We ran a learned potential, on slabs that it relaxed and DFT didn't on ScNi2B2C (I4/mmm) (face: (0 0 1)) and found that its average surface energy of the equilibrium crystal shape from slabs relaxed with a machine-learned potential rather than DFT is 2.20 J/m², its area fraction of the dominant facet family in the Wulff shape (MLIP-relaxed slabs, no DFT relaxation) is 67 %, its Wulff shape flatness (MLIP-relaxed slabs, no DFT relaxation) is 1, its equilibrium morphology elongation (slabs optimised with an ML potential, not with DFT) is 1.12, its ECS sphericity from MLFF-relaxed slabs without DFT relaxation is 0.93 and its Wulff area fraction of {001} from slabs relaxed with a machine-learned potential and not with DFT is 3 %.